First-principles data

PET-OMat-S (machine-learned potential) predicts that BaHfAs2 [P63/mmc] has a GH of 36.50 GPa, a modulus of elasticity (Hill average) of 91.93 GPa, a C11 of 97.81 GPa, a C12 of 38.99 GPa, a C13 of 46.40 GPa and a C33 of 117.6 GPa. PET-OMat-S (machine-learned potential) predicts that tetragonal PtPd3Ni4 [I4/mmm] has a GH of 70.58 GPa, a modulus of elasticity (Hill average) of 187.8 GPa, a C11 of 253.5 GPa, a C12 of 145.6 GPa, a C13 of 160.1 GPa and a C33 of 225.1 GPa. PET-MAD-S 1.6 (machine-learned potential) gives orthorhombic Hf2TaRh3Zn6 [Cmm2] a GH of 35.34 GPa, a modulus of elasticity (Hill average) of 97.06 GPa, an ω_max(Γ) of the simulation cell of 203.6 cm⁻¹, a ΔE_mix vs. P4mm TaRhZn2 and P4mm HfRhZn2 of 21.13 meV per atom, a Poisson's ratio (Hill) of 0.373 and a longitudinal wave speed cL in a polycrystal of 3.961 km s⁻¹. PET-OMat-S (machine-learned potential) predicts that rhombohedral CaPd2NiGa4 [R-3m] has a GH of 20.47 GPa, a modulus of elasticity (Hill average) of 56.32 GPa, a C11 of 145.2 GPa, a C12 of 76.93 GPa, a C13 of 45.36 GPa and a C33 of 88.64 GPa. r²SCAN predicts that triclinic Lu4Sc2IrO12 [P1] has a GH of 73.54 GPa, a modulus of elasticity (Hill average) of 192.1 GPa, a highest spin magnetic moment among all atomic sites of 1.365 μ_B, a ΔE_mix vs. R-3 Sc6IrO12 and R-3 Lu6IrO12 of 4.822 meV per atom, a Poisson's ratio (Hill) of 0.306 and a longitudinal wave speed cL in a polycrystal of 5.610 km s⁻¹. MACE-MPA-0 (machine-learned potential) gives NiRhCo8Pt [Cm] a GH of 110.0 GPa, a modulus of elasticity (Hill average) of 281.3 GPa, an ω_max(Γ) of the simulation cell of 226.0 cm⁻¹, a ΔE_mix vs. C2/m Rh2Co8Pt and C2/m Ni2Co8Pt of -1.151 meV per atom, a Poisson's ratio (Hill) of 0.279 and a longitudinal wave speed cL in a polycrystal of 5.825 km s⁻¹. MACE-MPA-0 (machine-learned potential) predicts that orthorhombic InGa4ScN6 [Pmm2] has a GH of 68.97 GPa, a modulus of elasticity (Hill average) of 177.5 GPa, an ω_max(Γ) of the simulation cell of 668.5 cm⁻¹, a ΔE_mix vs. Pmm2 Ga5ScN6 and Pmm2 In5ScN6 of 9.370 meV per atom, a Poisson's ratio (Hill) of 0.287 and a longitudinal wave speed cL in a polycrystal of 6.375 km s⁻¹. MACE-MPA-0 (machine-learned potential) predicts that tetragonal Ti6NiAg3Al2 [I4mm] has a GH of 45.45 GPa, a modulus of elasticity (Hill average) of 121.7 GPa, an ω_max(Γ) of the simulation cell of 315.9 cm⁻¹, a ΔE_mix vs. P4/mmm Ti3Ni2Al and P4/mmm Ti3Ag2Al of 25.45 meV per atom, a Poisson's ratio (Hill) of 0.339 and a longitudinal wave speed cL in a polycrystal of 5.496 km s⁻¹. PET-OMat-S (machine-learned potential) gives trigonal Fe2Co3Ge [P-3m1] a GH of 71.59 GPa, a modulus of elasticity (Hill average) of 188.0 GPa, a C11 of 294.7 GPa, a C12 of 118.2 GPa, a C13 of 92.28 GPa and a C33 of 316.6 GPa. PET-OMAD-S (machine-learned potential) gives tetragonal Zr4Ag4Si5Ge3 [I-42m] a GH of 68.26 GPa, a modulus of elasticity (Hill average) of 172.1 GPa, an ω_max(Γ) of the simulation cell of 333.9 cm⁻¹, a ΔE_mix vs. P4/nmm ZrAgGe2 and P4/nmm ZrAgSi2 of 9.053 meV per atom, a Poisson's ratio (Hill) of 0.261 and a longitudinal wave speed cL in a polycrystal of 5.455 km s⁻¹. SevenNet-0 (machine-learned potential) gives tetragonal CrCo4 [I4/m] a GH of 49.76 GPa, a modulus of elasticity (Hill average) of 133.5 GPa, a C11 of 198.5 GPa, a C12 of 115.2 GPa, a C13 of 122.5 GPa and a C33 of 155.8 GPa. r²SCAN gives monoclinic AgGaSe2O8 [C2/m] a GH of 27.55 GPa, a modulus of elasticity (Hill average) of 69.96 GPa, a Poisson's ratio (Hill) of 0.270, a longitudinal wave speed cL in a polycrystal of 4.260 km s⁻¹, a speed of sound (shear waves, polycrystal) of 2.392 km s⁻¹ and a θD^el of 334.3 K.